First-principles data

Calculations on MoBr3 (P63/mcm) with r2SCAN+U+rVV10 yield a hole mass (in the ab plane) of 4.6 m_e and a hole mass (along c) of 2.5 m_e.
With r²SCAN, we obtain for Sr3CuPtO6 (C2/c) a hole mass (at 38° from the normal to the bc plane) of 2.2 m_e, a hole mass (along b) of 7.5 m_e and a hole mass (at 38° from c) of 13 m_e.
Calculations on Zn4CoO5 (P3m1) with r2SCAN+U yield a hole mass (in the ab plane) of 4.5 m_e.
With r²SCAN, we obtain for Tl2PaNpO6 (I4/mmm) a hole mass (in the ab plane) of 4.3 m_e and a hole mass (along c) of 18 m_e.
Calculations on Li4Sn3Se8 (R-3m) with r²SCAN yield a hole mass (in the ab plane) of 0.91 m_e and a hole mass (along c) of 3.0 m_e.
Calculations on NaMgNiIO6 (P312) with r²SCAN yield a hole mass (in the ab plane) of 11 m_e.
Calculations on NaPbBrF2 (P4mm) with r²SCAN yield a hole mass (in the ab plane) of 1.4 m_e.
With r²SCAN, we obtain for Na6MgS4 (P63mc) a hole mass (in the ab plane) of 4.7 m_e and a hole mass (along c) of 0.72 m_e.
With r2SCAN+rVV10, we obtain for KCaIBr2 (Cmcm) a hole mass (along a) of 0.46 m_e and a hole mass (along c) of 3.9 m_e.
With r2SCAN+rVV10, we obtain for Rb2HfI2Cl4 (I4/mmm) a hole mass (in the ab plane) of 2.5 m_e and a hole mass (along c) of 0.89 m_e.
Calculations on K2CeMnO4 (P2/m) with r2SCAN+U yield a hole mass (at 3° from [10−1]) of 3.4 m_e, a hole mass (along b) of 7.4 m_e and a hole mass (at 10° from [101]) of 17 m_e.
Calculations on C12H10O2PbS2 (P21/c) with r2SCAN+rVV10 yield a hole mass (along b) of 0.89 m_e, a hole mass (along c) of 1.4 m_e and a hole mass (normal to the bc plane) of 38 m_e.
With r²SCAN, we obtain for Na2Cu(AsO4)(CO3) (P21/m) a hole mass (at 14° from [101]) of 44 m_e.
Calculations on LaWBO6 (P21) with r²SCAN yield a hole mass (along b) of 1.6 m_e, a hole mass (at 24° from the normal to the bc plane) of 8.6 m_e and a hole mass (at 5° from [10−1]) of 14 m_e.
With r2SCAN+U, we obtain for CrSnF4 (I41md) a hole mass (along c) of 4.6 m_e.
Calculations on FrRb4F5 (C2/m) with r²SCAN yield a hole mass (along b) of 8.6 m_e and a hole mass (at 18° from the normal to the ab plane) of 19 m_e.